At the ΔSCF r²SCAN with Berry-phase dipoles level, OV⁰ in 3C-SiC at (+2, +2, −2)% strain shows a Stark dipole along z of -0.561 D.